Calculated properties

Within optB88-vdW, the (001) surface of Tl2ZrBr6 (C2/m) (12.2 Å film) is found to have a surface energy σ of 0.19 J/m².
Within GGA-PBEsol, NiPdGeSi(100) surface (No. 31) (t<sub>film</sub> = 6.7 Å) is found to have a surface energy σ of 1.56 J/m².
Zn<sub>3</sub>Ag<sub>4</sub>(100) surface (No. 139) (t<sub>film</sub> = 6.1 Å) was studied in HISS (remark: doubtful: it includes the strain energy of another functional's geometry), where its surface energy σ equals 0.97 J/m².
Within HSE, RhMo<sub>2</sub>Ti<sub>2</sub>(110) surface (No. 139) (t<sub>film</sub> = 6.6 Å) (remark: doubtful: it includes the strain energy of another functional's geometry) is found to have a surface energy σ of 2.76 J/m².
The (110) surface of PtAuAgZn (P4mm) (4.1 Å film) was studied in optB88-vdW (remark: doubtful: it includes the strain energy of another functional's geometry), where its surface energy σ equals 1.49 J/m².
CuPt(110) surface (No. 26) (t<sub>film</sub> = 4.5 Å) was studied in MEAM (force field), where its surface energy σ equals 1.43 J/m².
Within PET-OMat-S (machine-learned potential), Ni<sub>3</sub>Ba(10-10) surface (No. 194) (t<sub>film</sub> = 10.6 Å) is found to have a surface energy σ of 1.30 J/m².
Within SCAN+rVV10, InMo<sub>3</sub>S<sub>3</sub>(0001) surface (No. 176) (t<sub>film</sub> = 6.6 Å) (remark: doubtful: it includes the strain energy of another functional's geometry) is found to have a surface energy σ of 1.18 J/m².
Within optB88-vdW, the (100) surface of Cd2HgTe3 (Pmn21) (6.9 Å film) (remark: doubtful: it includes the strain energy of another functional's geometry) is found to have a surface energy σ of 0.31 J/m².
The (101) surface of CaNi4Si2 (I4/mcm) (5.1 Å film) was studied in r²SCAN (remark: doubtful: the cells may differ in a second way, such as a distortion that only some of them made, so their differences needn't come from the stated change), where its surface energy σ equals 1.54 J/m².
Within r²SCAN, AlTa<sub>4</sub>Si(100) surface (No. 97) (t<sub>film</sub> = 9.3 Å) is found to have a surface energy σ of 3.10 J/m².
Within r²SCAN, the (100) surface of In2TiO3 (Pnma) (17.9 Å film) is found to have a surface energy σ of 0.31 J/m².
Within HSE, MoW(111) surface (No. 227) (t<sub>film</sub> = 10.9 Å) (remark: doubtful: it includes the strain energy of another functional's geometry) is found to have a surface energy σ of 3.83 J/m².
BiBaK(11-20) surface (No. 194) (t<sub>film</sub> = 12.1 Å) was studied in vdW-DF2 (remark: doubtful: it includes the strain energy of another functional's geometry), where its surface energy σ equals 0.39 J/m².
PdMoHf<sub>4</sub>(110) surface (No. 123) (t<sub>film</sub> = 9.4 Å) was studied in r²SCAN, where its surface energy σ equals 1.87 J/m².
The (11-20) surface of ThCd2 (P6/mmm) (12.5 Å film) was studied in PET-OMat-S (machine-learned potential), where its surface energy σ equals 0.86 J/m².
ULi<sub>6</sub>O<sub>6</sub>(10-11) surface (No. 166) (t<sub>film</sub> = 10.3 Å) was studied in GGA-PBEsol, where its surface energy σ equals 0.47 J/m².
Within r2SCAN+SOC, HfY<sub>4</sub>N<sub>5</sub>(110) surface (No. 87) (t<sub>film</sub> = 21.3 Å) (remark: doubtful: it includes the strain energy of another functional's geometry) is found to have a surface energy σ of 1.85 J/m².
Within r2SCAN+SOC, NbTaTi<sub>2</sub>C<sub>3</sub>(11-20) surface (No. 160) (t<sub>film</sub> = 7.7 Å) (remark: doubtful: it includes the strain energy of another functional's geometry) is found to have a surface energy σ of 3.31 J/m².
CaSr<sub>5</sub>(110) surface (No. 123) (t<sub>film</sub> = 13.1 Å) was studied in PET-MAD-S 1.6 (machine-learned potential), where its surface energy σ equals 0.40 J/m².
Al<sub>4</sub>N<sub>2</sub>PAs(11-20) surface (No. 156) (t<sub>film</sub> = 8.8 Å) was studied in HSE (remark: doubtful: it includes the strain energy of another functional's geometry), where its surface energy σ equals 0.17 J/m².
Within HSE, Ga<sub>2</sub>AgSc<sub>8</sub>(110) surface (No. 12) (t<sub>film</sub> = 8.9 Å) (remark: doubtful: it includes the strain energy of another functional's geometry) is found to have a surface energy σ of 1.41 J/m².
ilmenite-type ZnSiO<sub>3</sub>(11-20) surface (t<sub>film</sub> = 9.5 Å) was studied in TM (remark: doubtful: it includes the strain energy of another functional's geometry), where its surface energy σ equals 1.49 J/m².
The (101) surface of Ti5Te4 (I4/m) (10.3 Å film) was studied in HSE (remark: doubtful: it includes the strain energy of another functional's geometry), where its surface energy σ equals 1.14 J/m².